Calculated properties

We ran DFT (PBEsol) on monoclinic Cu2SnS3 and found that its d_min(Cu–first shell) is 2.271 Å and its longest Cu–neighbour distance in the first coordination sphere is 2.299 Å.
We ran DFT (PBE) on Au2Cu3NiSn2 in Pm and found that its d_min(Cu–first shell) is 2.666 Å and its longest Cu–neighbour distance in the first coordination sphere is 3.161 Å.
We ran DFT (PBEsol) on Au2CuSn3 in P63/mcm (biaxial ε∥ = +3%, (0001) plane) (remark: doubtful) and found that its d_min(Cu–first shell) is 2.654 Å and its longest Cu–neighbour distance in the first coordination sphere is 2.726 Å.
When Au5Cu3Sn8 in C2/m is calculated with DFT (r2SCAN), the d_min(Cu–first shell) is 2.611 Å and the longest Cu–neighbour distance in the first coordination sphere is 2.812 Å.
When 2H delafossite CuInO2 (-3% equibiaxial strain in (0001), other strain components zero) is calculated with DFT (PBEsol) (remark: doubtful), the d_min(Cu–first shell) is 1.817 Å and the longest Cu–neighbour distance in the first coordination sphere is 1.817 Å.
When AgCu2Sn in Pm is calculated with DFT (r2SCAN), the d_min(Cu–first shell) is 2.632 Å and the longest Cu–neighbour distance in the first coordination sphere is 3.237 Å.
We ran DFT (PBE) on CuCo2AlO4 in C2/m (at 6 GPa) (remark: doubtful) and found that its d_min(Cu–first shell) is 1.899 Å and its longest Cu–neighbour distance in the first coordination sphere is 1.899 Å.
When Na2Cu2TeO6 in C2/m is calculated with DFT (PBEsol), the d_min(Cu–first shell) is 1.957 Å and the longest Cu–neighbour distance in the first coordination sphere is 1.982 Å.
We ran DFT (PBE) on TaCu in C2/m and found that its d_min(Cu–first shell) is 2.379 Å and its longest Cu–neighbour distance in the first coordination sphere is 3.227 Å.
When Ni3Cu3Sn2 in Pm is calculated with DFT (PBE), the d_min(Cu–first shell) is 2.548 Å and the longest Cu–neighbour distance in the first coordination sphere is 2.799 Å.
We ran DFT (PBEsol) on Hf4AgCu in C2/m and found that its d_min(Cu–first shell) is 2.844 Å and its longest Cu–neighbour distance in the first coordination sphere is 3.175 Å.
When RuPtCu2Al8 in C2 is calculated with DFT (PBE), the d_min(Cu–first shell) is 2.513 Å and the longest Cu–neighbour distance in the first coordination sphere is 2.630 Å.
When Ag5CuSn2 in Pm is calculated with DFT (LDA), the d_min(Cu–first shell) is 2.802 Å and the longest Cu–neighbour distance in the first coordination sphere is 2.949 Å.
We ran DFT (PBEsol) on Ag2CuO3 in C2/c and found that its d_min(Cu–first shell) is 1.895 Å and its longest Cu–neighbour distance in the first coordination sphere is 1.914 Å.
When AuCu3Sn4 in C2/m is calculated with DFT (PBEsol), the d_min(Cu–first shell) is 2.492 Å and the longest Cu–neighbour distance in the first coordination sphere is 2.767 Å.
When Cu3In5 in Pm is calculated with DFT (PBEsol), the d_min(Cu–first shell) is 2.521 Å and the longest Cu–neighbour distance in the first coordination sphere is 3.330 Å.
When CuSbCl2I2 in P3m1 is calculated with PBE+D3(BJ) (remark: doubtful), the d_min(Cu–first shell) is 2.697 Å.
When Pd2Au3Cu2Si3 in P2/m is calculated with DFT (PBEsol), the d_min(Cu–first shell) is 2.369 Å and the longest Cu–neighbour distance in the first coordination sphere is 2.836 Å.
When HfZr3Cu2 in P2/m is calculated with DFT (PBE), the d_min(Cu–first shell) is 2.838 Å and the longest Cu–neighbour distance in the first coordination sphere is 3.223 Å.
When CuIn4 in C2/m is calculated with DFT (PBEsol), the d_min(Cu–first shell) is 2.693 Å and the longest Cu–neighbour distance in the first coordination sphere is 2.706 Å.
When Be3Cu in C2/m is calculated with DFT (LDA), the d_min(Cu–first shell) is 2.234 Å and the longest Cu–neighbour distance in the first coordination sphere is 2.672 Å.
We ran DFT (PBEsol) on AlCu2InO4 in P-3m1 (biaxial ε∥ = -2.4%, (0001) plane) (remark: doubtful) and found that its d_min(Cu–first shell) is 1.849 Å.
When Ni2Cu5 in C2/m is calculated with DFT (PBEsol), the d_min(Cu–first shell) is 2.471 Å and the longest Cu–neighbour distance in the first coordination sphere is 2.522 Å.
We ran DFT (PBEsol) on Cu2Sc2S3Se in C2 and found that its d_min(Cu–first shell) is 2.272 Å and its longest Cu–neighbour distance in the first coordination sphere is 2.444 Å.